Simulation summary

## h-boron nitride, complex formed by substitutional C on the B site and substitutional C on the N site (C_B–C_N), at the measured lattice, charge +1, spin 1/2, about C2v symmetry, nucleus: B with 2 N at 1.43 Å and 1 C at 1.54 Å, 1.54 Å from the atom with the most spin, mean of 2 alike
HSE06 results
e²qQ/h for ¹¹B: 4.00 MHz
asymmetry parameter η: 0.06
atomic spin population (Voronoi partitioning): 0.013 electrons
s-projected spin magnetization within the atom's PAW sphere: -0.004 electrons
N_p↑ − N_p↓ in the atom's PAW sphere: -0.005 electrons